DFT results

| crystal | space group | method | remark | magnetic moment [μ_B/atom] |
|---|---|---|---|---|
| TiPd₂Cd | Fm-3m, #225 | DFT-r2SCAN | - | 0.0 |
| silicon nitride imide | Cmc2₁, #36 | DFT-PBE | - | 0.0 |
| SiOSeCl₆ | P-1, #2 | r2SCAN+D4 | - | 0.0 |
| Hf₂IrB₂ | P4/mbm, #127 | DFT-r2SCAN | - | 0.0 |
| BaAl₂Te₄ | P4/nbm, #125 | r2SCANh | - | 0.0 |
| Rb₂CuMnCl₆ | P4/mbm, #127 | r2SCAN+rVV10 | the magnetic order is undecided | 0.4 |
| Na3Ga5O9 | C2 | DFT-r2SCAN | - | 0.0 |
| AgHg₂AlSe₄ | I-42m, #121 | r2SCAN+rVV10 | - | 0.0 |
| Ba₂Mn₂CuAlAs₄ | P-4m2, #115 | DFT-r2SCAN | - | 0.0 |
| copper iron selenide | P-42m, #111 | DFT-PBE | - | 0.0 |
| RbCaBi | Pnma, #62 | r2SCAN+rVV10 | - | 0.0 |
| Fe2TeF4 | I4/mmm | r2SCAN+U | - | 0.0 |